Task: estimate the ωB97M-V/SMD//B3LYP-D4 result for the wet-etch reaction in which liquid water breaks the Ge-Ge bond of germanium modeled as a GeH2(GeH3)-GeH3 cluster (6 further explicit waters, in pure water, direct path with no adduct) (remark: this method missed its lab check; no saddle was found, so a constrained structure stands in for it).
Answer: Gibbs energy of the first transition state relative to the separated reactants (Ge-O forms and Ge-Ge breaks, 25 °C) 160.3 kJ/mol

Task: estimate the r²SCAN+rVV10 result for the reaction Si-CH3 + HBr → Si-Br + CH4 of one molecule with one Si-CH3 bond in porous carbon-doped oxide (SiCOH) with a methyl-to-silicon ratio of 2:3 (Si27C18O45H54 supercell) (at one 1.84 Å bond picked for a low transition state, with the attacked Si bonded to 3 O and 1 C, and the leaving C to 3 H and 1 Si at angles of 111°, 111° and 111° to the bond, with the molecule beside it, before it reacts) (remark: the glass is a bond-switching model).
Answer: Bader charge of the attacked Si 3.15 e, Bader charge of the leaving C -0.78 e, Bader charge of the molecule's Br -0.24 e and Bader charge of the transferred H 0.22 e

Q: What does r²SCAN with a full core hole give for an O atom (neighbours Ga at 1.82 Å (which has 4 O), Zn at 1.98 Å (4 O), Zn at 2.02 Å (5 O), Zn at 2.11 Å (5 O)) in a-InGaZnO4 model prepared by cooling at 3 K/ps (defect-free, quenched sample 6, 1 eV broadening, energy scale calibrated to ZnO's measured peak) (remark: not checked against measurements; a learned potential made the glass)?
A: The peak cross-section of the O K-edge absorption (1st of 2 peaks) is 0.88 Mb and the peak cross-section of the O K-edge absorption (2nd of 2 peaks) is 1.04 Mb.

Task: estimate the r²SCAN on HSE06 geometries result for Si on B's site next to a vacancy of N in h-BN (space group P63/mmc) (at the measured lattice, charge +1, spin 1/2, about C2 symmetry, nucleus: B with 3 N at 1.44 to 1.47 Å, 2.45 Å from the atom with the most spin, mean of 2 alike) (remark: in a test radical the isotropic part was over 25% off the all-electron value).
Answer: isotropic ¹¹B hyperfine coupling a 6.50 MHz and axial ¹¹B hyperfine coupling b (A∥ = a + 2b) 0.99 MHz

Q: What does r²SCAN+rVV10 give for the etch step (*Si)2(*SiH)Si(NH2) + HBr(g) → (*Si)2(*SiH)SiBr + NH3(g) (HBr replacing NH2) on Si(100)-(2×1) fully covered by NH2–Si–Si–H dimers, all oriented the same way within the row (1.18 nm² cell) (remark: not checked against measurements)?
A: The reaction energy (from the separated reactants to the separated products) is -0.78 eV, the reaction energy (from the separated reactants to the adsorbed products, before desorption) is -1.02 eV and the desorption energy of the gaseous product is 0.24 eV.

Task: estimate the rev-vdW-DF2 result for the cross-layer Te_SeV_Se complex in suspended monolayer 2H-WSe2 (remark: not checked against measurements).
Answer: formation energy when neutral (from solid Te and solid Se) 3.57 eV

Q: What does DD-PBE0 give for O interstitial in an amorphous Ga-Zn mixed oxide (Ga:Zn = 1:5 by moles of metal) (at a site where it rests at charge 0 as a peroxide ion, with O bonded to Ga at 1.93 Å, Zn at 2.03 Å, Zn at 2.18 Å, and O bonded to Zn at 2.07 Å, Ga at 2.25 Å, Fermi level at the conduction band minimum, against ½O2) (remark: a learned potential made the glass; not checked against measurements, and a related check on crystals missed; a single hole may be bound too weakly; one site in one model; includes a lasting rearrangement of the glass)?
A: The formation energy (charge -1) is -0.39 eV.

Task: estimate the ωB97M-V/C-PCM//B3LYP-D4 result for the HF-induced splitting of the Si–N bond in a water-solvated silicon nitride cluster (Si(NH2)3-NH2) (1 further explicit water, etchant at 1 mol/L, associative path) (remark: this method missed its lab check; ωB97M-V's Si-N barriers are far below those from measured etch rates).
Answer: Gibbs energy barrier at 25 °C (largest rise from the reactants or any minimum reached first) 22.2 kJ/mol and log10 of the Eyring rate per bond in s⁻¹ (25 °C, 1 mol/L of etchant) 8.9

Task: estimate the transition-state theory on r²SCAN+rVV10 result for a single Au adatom on diamond(111), with one H on each top C atom (remark: this method missed its lab check on barriers; a barrier under about 0.01 eV isn't resolved; the search for paths was incomplete; the prefactor is assumed, and may be tenfold off; only a scale, as the barrier is under 3 kT).
Answer: rate per path of hopping in the easiest direction (25 °C) 4.9e+12 s⁻¹, rate per path of hopping in the easiest direction (100 °C) 6.5e+12 s⁻¹, rate per path of hopping in the easiest direction (250 °C) 9.5e+12 s⁻¹ and rate per path of hopping in the easiest direction (400 °C) 1.3e+13 s⁻¹

Task: estimate the LDA on r²SCAN+rVV10 geometries result for a short-circuited W(110)/wurtzite Al0.67Sc0.33N(0001)/W(110) capacitor (8 cation planes thick, ordered alloy with zigzag chains of the rarer cation, bcc W strained to fit the film, abrupt single-domain model, polarized from bottom to top, with one N moved from the film's outermost layer into the electrode at the top interface, one per 83 Å², neutral cell) (remark: not checked against measurements).
Answer: energy to move that N into the electrode 1.83 eV

Task: estimate the RPBE//rev-vdW-DF2 result for Si3H8 adsorbed on the Si-terminated Mo3Si(110) surface pre-covered by 7.4 Br nm⁻² (1.35 nm² cell) (remark: a rough estimate, and no saddle).
Answer: energy to press the molecule through the layer, relative to the gas 2.41 eV

Task: estimate the r²SCAN+rVV10 result for the reaction Si-O + H2S → Si-SH + H-O of one molecule with one Si-O bond in a-Si2N2O (mean over 3 typical bonds) (remark: barely checked against measurements; a learned potential made the glass; probably about 0.2 eV too low, to judge by coupled cluster on molecules; at some sites the attacked bond doesn't fully break; at some sites a higher saddle may lie on the way).
Answer: transition-state energy (relative to the free gas and the empty glass) 3.59 eV

Task: estimate the r²SCAN+rVV10 result for a C atom (in C12H9Co2O6; bonded to O and Co, and to N of the surface; one of 2 alike) of reacted dicobalt hexacarbonyl tert-butylacetylene (split into C12H9Co2O6 (on N and Si) and H (on N)) on bare β-Si3N4(0001) (coverage 0.67 per nm²) (remark: the surface is metastable, as it has a lower form; other products may be lower).
Answer: bond length C-O 1.30 Å, bond length C-Co 1.90 Å, bond length C-N (to the surface) 1.43 Å and height above the adsorbate-free surface's top heavy atom 0.9 Å

Q: What does harmonic transition-state theory on optB88-vdW//rev-vdW-DF2 give for the reaction CH3OH* → CH3* + OH* on Rh(111) precovered with 11.9 F per nm² (1.01 nm² cell) (remark: the same calculation in rev-vdW-DF2 missed its lab check on clean surfaces' barriers)?
A: The log10 of the forward rate constant in s⁻¹ (200 °C) is -16.8, the log10 of the forward rate constant in s⁻¹ (300 °C) is -11.5, the log10 of the forward rate constant in s⁻¹ (400 °C) is -7.8, the log10 of the backward rate constant in s⁻¹ (300 °C, per site at unit coverages) is -1.5 and the log10 of the reaction probability per collision from the gas (300 °C, if the layer doesn't block it) is -16.1.

Task: estimate the DFT (r2SCAN) result for a H interstitial defect (H_i) in wurtzite BeO (net spin 1 μB at charge 0 and 0 μB at charge -1) (remark: one charge is never the lowest (negative U)).
Answer: mass-weighted displacement ΔQ between the charge states (0/-1) 1.47 amu^½ Å and largest displacement of an atom between the charge states (0/-1) 0.21 Å

Task: estimate the optB86b-vdW on r²SCAN geometries result for Re on the Ta site (Re_Ta) in trigonal Ta2C (space group P-3m1, #164) (remark: not checked against measurements).
Answer: solution energy (against bulk Re and bulk Ta) 1.17 eV

Task: estimate the DFT (r2SCAN) result for hexagonal RuTiP (space group P-62m, #189) (remark: the lattice has imaginary phonons at 295 K in one or more functionals).
Answer: lattice constant a 6.2235 Å and lattice constant c 3.6632 Å
In the lab, RuTiP (P-62m) shows a = 6.325, c = 3.542 Å (ordered Fe2P type).

Task: estimate the DFT-LDA result for wurtzite GaN with Li on 8.33% of the cation sites and Hf on 16.7% of the cation sites (stress-free, one quasi-random Ga36Hf8Li4N48 cell, uniform polarization reversal through the layered hexagonal structure) (remark: not checked against measurements).
Answer: switching barrier 251.7 meV per formula unit, energy of the reversed state relative to the start, with the dopants left in place 2.4 meV per formula unit and spontaneous polarization (half the charge switched along c) 125.7 μC/cm²

Q: What does HSE06 on r²SCAN geometries give for an O atom (bonded to 2 In, 1 Ga and 1 Zn; 3.63 Å from the defect) at an O vacancy (charge 0; the missing O was bonded to 1 In, 2 Ga and 1 Zn; nearest metals Ga at 1.8 Å, In at 1.8 Å, Zn at 2.5 Å, Ga at 2.5 Å and Ga at 3.5 Å) in a-In–Ga–Zn–O with cation ratio In:Ga:Zn = 3:2:1 (remark: such values missed their lab check; a learned potential made the glass; the sign means little, as η is near 1)?
A: The quadrupole coupling C_Q of ¹⁷O is 2.45 MHz.

Q: What does RPBE ΔSCF on r²SCAN+rVV10 geometries give for a surface Cu atom (bonded to 9 Cu, and to O of the adsorbate; 0.1 Å above the adsorbate-free surface's top heavy atom; one of 4 alike) beside intact adsorbed Sn(OMe)4 on adsorbate-free Cu(111) (coverage 1.14 per nm²) (remark: its lab check passed, but had no case like this; partly dissociated, with a bond stretched by over 18%)?
A: The core-level Cu 2p3/2 binding energy (from the Fermi level, calibrated to one measured line) is 932.41 eV and the core-level Cu 2p3/2 binding-energy shift (relative to the substrate's own line) is -0.40 eV.

Q: What does hybrid DFT (HSE06) give for Pd on the Ti site (Pd_Ti) in rutile TiO2 (space group P4_2/mnm, #136) (charge +1, spin 1/2, about C1 symmetry) (remark: a lower, rearranged state exists)?
A: The net spin on all the O atoms is 0.97 electrons, the net spin on all the Pd atoms is 0.08 electrons and the net spin on all the Ti atoms is -0.05 electrons.

Task: estimate the LDA on r²SCAN+rVV10 geometries result for (111)-oriented polar orthorhombic HfO2 (space group Pca2_1) between short-circuited (0001)-oriented ruthenium electrodes (6 cation planes thick, hcp Ru strained to fit the film, abrupt single-domain model, polarization counted from cubic fluorite, with 1/2 O removed and 1/2 F added for each outermost cation at its top interface, polarized away from the top interface) (remark: the same calculation in HSE06 missed its lab check).
Answer: electron barrier (interface that the polarization points away from) 1.51 eV, electron barrier (interface that the polarization points toward) 1.95 eV, hole barrier (interface that the polarization points away from) 2.78 eV and hole barrier (interface that the polarization points toward) 2.34 eV

Task: estimate the DD-PBE0 on HSE06 geometries result for Zn on the Sn site (Zn_Sn) in rutile SnO2 (charge +2, spin 2, about C2v symmetry, nucleus: Sn with 6 O at 2.02 to 2.19 Å, 3.72 Å from the atom with the most spin, mean of 4 alike) (remark: a lower, rearranged state exists; the isotropic part lacks core polarization).
Answer: isotropic ¹¹⁹Sn hyperfine coupling a 30.1 MHz and axial ¹¹⁹Sn hyperfine coupling b (A∥ = a + 2b) 1.26 MHz

Task: estimate the HISS result for N on O's site near the interface of amorphous Al2O3 on amorphous InGaZnO4 (5.2 Å into the amorphous Al2O3 from interface 2, at a site bonded to 3 Al, Fermi level at the VBM of amorphous InGaZnO4, against N2 molecules and O2 molecules) (remark: one site in one model; not checked against measurements).
Answer: formation energy (charge 0) 5.85 eV and formation energy (charge -1) 9.16 eV

Task: estimate the hybrid DFT (HSE06) result for the Sc-F pair (Sc_Mg–F_O) in rock-salt MgO (in its lowest form at each charge) (remark: the supercell may bias an open shell's anisotropy; not checked against measurements).
Answer: slope of the formation energy with tensile biaxial strain in the (001) plane (charge +1, Fermi level at the valence band top, minimum over orientations) -134 meV/%, slope of the formation energy with tensile biaxial strain in the (001) plane (charge +1, Fermi level at the valence band top, maximum over orientations) -88 meV/%, slope of the formation energy with tensile strain under uniaxial stress along [110] (charge +1, Fermi level at the valence band top, minimum over orientations) -64 meV/% and slope of the formation energy with tensile strain under uniaxial stress along [110] (charge +1, Fermi level at the valence band top, maximum over orientations) -42 meV/%

Q: What does HSE06 on r²SCAN geometries give for an O atom (neighbours Ga at 1.93 Å (which has 4 O), In at 2.10 Å (4 O), In at 2.26 Å (5 O), In at 2.29 Å (4 O); 5.27 Å from the defect) at an O vacancy holding one H (charge 0; as H on metal; the missing O was bonded to 2 In and 1 Ga; nearest metals Ga at 2.1 Å, In at 2.4 Å, In at 2.8 Å, In at 3.2 Å and In at 3.5 Å) in a-In–Ga–Zn–O with cation ratio In:Ga:Zn = 10:1:1 (remark: a learned potential made the glass; it may ionize in a larger cell; this form is never the stable one in HSE06)?
A: The net s spin on the atom (in its PAW sphere) is 0.012 electrons and the net p spin on the atom (in its PAW sphere) is 0.049 electrons.

Task: estimate the PBEsol ΔSCF on r²SCAN geometries result for Ir on Zr's site in monoclinic ZrO2 (space group P21/c) (charge -3, atom: Ir with 4 O at 2.00 to 2.08 Å and 2 Zr at 2.68 to 2.78 Å, part of the defect) (remark: such values missed their lab check, which had only other elements; the frozen core may make Ir's shifts too large).
Answer: core-level Ir 4f binding-energy shift (relative to Ir on Zr's site at charge -1) -1.76 eV

Q: What does rev-vdW-DF2 give for monolayer PtSe2 on a polar monolayer of α-In2Se3-type In2Te3 (2×2 on √3×√3 cells, rotated by 30°, the polar layer strained to fit, the polar layer's dipole towards PtSe2, which lies on its fourfold side) (remark: not checked against measurements; sensitive to the choice of valence shells)?
A: The interlayer binding energy is 14.28 meV/Å² and the interlayer spacing between the facing atomic planes is 3.420 Å.

Q: What does r²SCAN on HSE06 geometries give for the Ca-Al pair (Ca_Ga–Al_Ga) in monoclinic Ga2O3 (charge 0, spin 1/2, on the Ga site with 6 O at a mean 2.00 Å and the Ga site with 6 O at a mean 2.00 Å, about C1 symmetry, nucleus: O with 3 Ga at 1.84 to 1.96 Å, 2.89 Å from the atom with the most spin)?
A: The quadrupole coupling eQVzz/h of ¹⁷O is 3.91 MHz and the net spin on the atom (in its Voronoi cell) is 0.064 electrons.

Task: estimate the r²SCAN+rVV10 result for a loss peak (mostly the Ge-H stretch of GeH bonded to three Ge; the lower in wavenumber of 2 such) in the infrared difference spectrum (after less before, reacting groups only, field normal to the surface, 20 cm-1 line width) of the step B2H6(g) → BH3* + BH3(g) (at two bonded surface atoms (bare Ge and bare Ge)) on otherwise H-saturated Ge(110) surface (1.4 nm² cell) (remark: not checked against measurements; the product may have lower forms).
Answer: infrared intensity lost (per cell, as that of one line of the same height) 17 km/mol

Task: estimate the r²SCAN with HSE06 band edges result for a Ti interstitial defect (Ti_i) in cubic ordered Ga0.75Al0.25P (space group P-43m, #215) (an ordered alloy) (remark: a lower state may be missing; less sure for a partly filled d or f shell).
Answer: transition level above valence band (+2/+1) 0.68 eV, transition level below conduction band (+2/+1) 1.61 eV, transition level above valence band (+1/0) 1.98 eV and transition level below conduction band (+1/0) 0.31 eV

Task: estimate the r²SCAN+rVV10//rev-vdW-DF2 result for CH2CHCHCH2* → CH2CHCHCH* + H* on the Si-terminated (10-11) surface of hexagonal MoSi2 (remark: the same calculation in rev-vdW-DF2 missed its lab check).
Answer: activation barrier from the adsorbed reactant 0.56 eV and energy of the transition state relative to the gas-phase reactant -1.22 eV